Calculated properties

| Compound | Space group | Theory | Calculated band gap [eV] |
|---|---|---|---|
| PaSbO5 | Cmce | HSE | 2.7 |